Formula; Symmetry; Case; Theory; Remark; Result
Si; Fd-3m; Te on Si's site at the perfect 60° dislocation, Burgers vector 1/2⟨110⟩, line along ⟨110⟩, glide plane (111), core structure: glide set, with a 5/7 ring and its core atoms paired along the line, one defect per 15.4 Å of line; HSE06 on r2SCAN geometries; the same calculation in r2SCAN missed its lab check; "defect–dislocation binding energy at EF = EV + 0.23 eV, positive for attraction 0.45 eV; defect–dislocation binding energy at EF = EV + 0.73 eV, positive for attraction 0.97 eV"
SiC; F-43m; Ga on Si's site at the C core of the Lomer edge dislocation, Burgers vector 1/2⟨110⟩, line along ⟨110⟩, glide plane (001), core structure: 5/7 ring, one defect per 12.3 Å of line; dielectric-dependent r2SCAN hybrid on r2SCAN geometries; "the same calculation in r2SCAN missed its lab check in Si; the crystal between the cell's cores is strongly sheared"; Eb to the dislocation (q = -1, Eb > 0 attractive) 1.35 eV
AlN (aluminum nitride); P63mc; Ge on Al's site at the perfect basal screw dislocation, Burgers vector 1/3⟨11-20⟩, line along ⟨11-20⟩, core structure: shuffle set, in the middle of a six-membered ring, one defect per 12.4 Å of line; HSE06 on r2SCAN geometries; the same calculation in r2SCAN missed its lab check in Si; "defect–dislocation binding energy at EF = EV + 0.27 eV, positive for attraction 0.12 eV; defect–dislocation binding energy at EF = EV + 5.28 eV, positive for attraction 2.12 eV"
GaAs (gallium arsenide); F-43m; As on Ga's site at the As core of the perfect 60° dislocation, Burgers vector 1/2⟨110⟩, line along ⟨110⟩, glide plane (111), core structure: glide set, with a 5/7 ring and a single period, one defect per 16.0 Å of line; r²SCAN; this method missed its lab check in Si; "defect–dislocation binding energy at EF = EV + 0.16 eV, positive for attraction 0.90 eV; defect–dislocation binding energy at EF = EV + 0.72 eV, positive for attraction 1.03 eV"
Ge; Fd-3m; interstitial Fe at the 30° Shockley partial, Burgers vector 1/6⟨112⟩, line along ⟨110⟩, glide plane (111), core structure: glide set, with its core atoms paired along the line, one defect per 16.1 Å of line; r²SCAN; this method missed its lab check in Si; "binding energy to the dislocation (positive = attractive) for a mid-gap Fermi level, charge state -1 at the core and +1 in the bulk 0.46 eV; Eb to the dislocation (q = 0, Eb > 0 attractive) 0.79 eV"
InP; F-43m; Ni on In's site at the In core of the Lomer edge dislocation, Burgers vector 1/2⟨110⟩, line along ⟨110⟩, glide plane (001), core structure: 5/7 ring, one defect per 16.7 Å of line; dielectric-dependent r2SCAN hybrid on r2SCAN geometries; "the same calculation in r2SCAN missed its lab check in Si; may be much too strong, as the cell's other dislocations add to the shear; includes the potential of a charged line, which depends on the cell; the crystal between the cell's cores is strongly sheared"; binding energy to the dislocation (positive = attractive) for a mid-gap Fermi level, charge state +1 at the core and -1 in the bulk 0.45 eV
GaP (gallium phosphide); F-43m; C on P's site at the Ga core of the Lomer edge dislocation, Burgers vector 1/2⟨110⟩, line along ⟨110⟩, glide plane (001), core structure: 5/7 ring, one defect per 15.4 Å of line; dielectric-dependent r2SCAN hybrid on r2SCAN geometries; "the same calculation in r2SCAN missed its lab check in Si; includes the potential of a charged line, which depends on the cell; the crystal between the cell's cores is strongly sheared"; Eb to the dislocation (q = -1, Eb > 0 attractive) 0.23 eV
Nb; Im-3m; Pt on Nb's site at the 1/2⟨111⟩ edge dislocation, b = 1/2⟨111⟩, line direction ⟨112⟩, slip plane (110), defect spacing of 8.0 Å along the line; GGA-PBEsol; the same calculation in r2SCAN missed its lab check in other metals; binding energy to the dislocation (positive = attractive) 0.06 eV
AlAs (aluminum arsenide); F-43m; Al vacancy at the Al core of the 30° Shockley partial, Burgers vector 1/6⟨112⟩, line along ⟨110⟩, glide plane (111), core structure: glide set, with its core atoms paired along the line, one defect per 16.1 Å of line; HSE06 on r2SCAN geometries; "the same calculation in r2SCAN missed its lab check in Si; the core shifts or is rebuilt, so it depends on the defects' spacing; includes the potential of a charged line, which depends on the cell"; "binding energy to the dislocation (positive = attractive) for a mid-gap Fermi level, charge state +1 at the core and -2 in the bulk 2.94 eV; Eb to the dislocation (q = +1, Eb > 0 attractive) 3.46 eV; Eb to the dislocation (q = -1, Eb > 0 attractive) 2.41 eV"
GaN (gallium nitride); P63mc; interstitial Na at the threading mixed (a+c) dislocation, b = (1/3)⟨11-23⟩, u = [0001], gliding on (1-100), lowest-energy core of those found, linear defect density 1/(10.4 Å); r²SCAN; "this method missed its lab check in Si; the core shifts or is rebuilt, so it depends on the defects' spacing; may not be converged with the cell's size"; Eb to the dislocation (q = +1, Eb > 0 attractive) 2.91 eV
W; Im-3m; Bi on W's site at the ⟨100⟩ edge dislocation, b = ⟨100⟩, line direction ⟨011⟩, slip plane (011), defect spacing of 8.9 Å along the line; GGA-PBEsol; the same calculation in r2SCAN missed its lab check; binding energy to the dislocation (positive = attractive) 3.21 eV
Al; Fm-3m; S on Al's site at the 1/2⟨110⟩ 60° dislocation, b = 1/2⟨110⟩, line direction ⟨110⟩, slip plane (111), defect spacing of 8.5 Å along the line; RPBE on PBEsol geometries; the same calculation in r2SCAN missed its lab check; binding energy to the dislocation (positive = attractive) 0.71 eV